Simulation summary

| Crystal | Space group | Case | Method | Remark | Result |
|---|---|---|---|---|---|
| FeNiPt2 | Pmmm | (110) surface plane, 8.6 Å film | PBE | doubtful: it includes the strain energy of another functional's geometry | surface energy 1.63 J/m2 |
| Ga2Y | P6/mmm | lithium-for-gallium substitution (LiGa), 1 in 16 | PBEsol | - | density of states within about 0.4 eV of the Fermi level 0.427 states/eV per atom |
| ordered SnSe0.25S0.75 | Pm | 2D form, 1 layer | PBE | doubtful | ionization potential 4.20 eV |
| ScZnInO4 | R3m | Ti substituting for Sc, 1 in 4 | PBE | - | calculated widest gap near the Fermi level 1.742 eV; calculated gap between filled and empty levels 0.000 eV |
| CGe3 | P3m1 | - | PET-OMat-S (machine-learned potential) | - | shear modulus (Hill average) 43.07 GPa; Young's modulus (Hill average) 109.9 GPa; elastic constant C11 124.0 GPa; elastic constant C12 50.35 GPa; elastic constant C13 54.74 GPa; elastic constant C33 178.3 GPa |
| ordered Hg0.5Zn0.5Te | P3m1 | (11-20) surface plane, 4.4 Å film | PBE+D3 | - | electron affinity 3.27 eV |
| ordered Sc0.6In0.2Ga0.2N | R3m | - | LDA | - | density 5.996 g/cm³; mean distance to the nearest neighbour 2.195 Å; lattice constant a 3.148 Å; lattice constant c 37.70 Å; mean distance from In to its 6 nearest neighbours 2.274 Å; mean distance from Ga to its 6 nearest neighbours 2.157 Å |
| 24H-CdI2 | - | 2D form, 3 layers | CHGNet 0.3.0+D3(BJ) (machine-learned potential) | - | cleavage energy 0.22 J/m2 |
| BiGa2P | R3m | - | PBEsol | - | calculated band gap 0.00 eV |
| 2H-SiC | P63mc | (10-10) surface, 8.0 Å film, hydrogen-capped | PBE | - | electron affinity 1.99 eV |
| ScSi4V | F222 | (110) surface plane, 4.2 Å film | vdW-DF-C09 | - | work function 3.88 eV |
| Bi3SbTe6 | Cm | sheet, 1 layer | PBE+D3(BJ) | - | ionization potential 5.19 eV |